First-principles data

1. CrNbO4 in I-4m2, N_{O} defect (next to 1 Cr and 2 Nb), 5% N: r2SCAN lattice constant a 3.876 Å, lattice constant c 9.533 Å, mean distance from the doped site to its 3 nearest neighbours 1.935 Å, change in volume per atom -0.475 %
2. RuNiSi4 in R-3m, (11-20) surface, 7.7 Å film: PBEsol mean distance to the nearest neighbour 2.347 Å, distance between the film's outermost nuclei 6.267 Å, shortest distance between two atoms 2.303 Å
3. TiFeCo2 in Fm-3m: PBE net magnetic moment 1.35 μB per atom
4. α-LaC2(001) slab, 6.5 Å film: r2SCAN (remark: doubtful: it includes the strain energy of another functional's geometry) surface energy 0.85 J/m²
5. Sn2Sb2Se5 in Cm: WC volume 28.3 Å³ per atom
6. IrO2 in P4_2/mnm: vdW-DF-cx density of states within about 0.2 eV of the Fermi level 0.472 states/eV per atom
7. CuGaS2 in P3m1: MACE-MPA-0 (machine-learned potential) lowest optical phonon at the zone centre (negative if imaginary) 66.98 cm⁻¹
8. wurtzite GaN in P63mc, neutral H interstitial, 36-atom cell, N-rich: rSCAN (remark: doubtful: it includes the strain energy of another functional's geometry) formation energy 3.46 eV
9. Na2Pb7 in P-3m1: r2SCAN density of states within about 0.4 eV of the Fermi level 0.478 states/eV per atom
10. rock-salt ZrN(110) slab, 6.4 Å film: AM05 (remark: doubtful: it includes the strain energy of another functional's geometry) surface energy 2.98 J/m²
11. MoSTe, two-dimensional crystal: HSE06 (remark: doubtful) ionization potential 4.84 eV
12. GaAlSb2(11-20) slab in R3m, 8.7 Å film: PBEsol mean distance to the nearest neighbour 2.648 Å, distance between the film's outermost nuclei 7.185 Å, shortest distance between two atoms 2.629 Å
13. CoPtAl2 in P4/mmm, (110) surface, 4.2 Å film: PBE surface energy 1.56 J/m²
14. Ni6CuAl in P4/mmm: PBEsol lattice constant a 3.502 Å, lattice constant c 7.013 Å
15. Ag5Pb2O6 in P-31m, As substituting for Pb, 16.7% As: PBE density of states within about 0.4 eV of the Fermi level 0.138 states/eV per atom
16. γ-CuTi-type ZrAg(100) slab, 6.9 Å film: PET-OMat-S (machine-learned potential) surface energy 1.53 J/m²